DFT results

| Compound | Space group | System | Theory | Result |
|---|---|---|---|---|
| intermetallic YRhBi2 | C2/m | - | HSE | density of states within about 0.2 eV of the Fermi level 0.502 states/eV per atom |
| intermetallic La5Zn2Sn | I4/mcm | point defect Sn_Zn^{×}, 32-atom cell | r²SCAN | mean outward shift of the defect site's first shell of neighbours 0.084 Å; largest shift of a host atom 0.203 Å |
| Ni2AlP | P21/c | - | HSE | density of states within about 0.4 eV of the Fermi level 0.216 states/eV per atom |
| intermetallic MnNi5Zn6 | Immm | - | HSE | computed band gap 0.0 eV |